formula, system, theory, remark, In 3d core-level shift (CLS) from the mean In binding energy in the pristine film [eV]
amorphous In-Ga-Zn oxide (In:Ga:Zn = 10:1:1), "In atom (neighbours O at 2.08, 2.12, 2.13 and 2.25 Å; H at 1.76 Å; nearest metal In at 3.14 Å; 1.76 Å from the defect) at an O vacancy holding one H (charge +1; as H on metal; the missing O was bonded to 2 In and 1 Ga; nearest metals In at 1.8 Å, In at 2.2 Å, Ga at 2.8 Å, In at 3.2 Å and In at 3.6 Å)", r²SCAN ΔSCF, "not checked against measurements; a learned potential made the glass; without the cell's charged background, about 0.2 eV higher per unit of positive charge", 0.37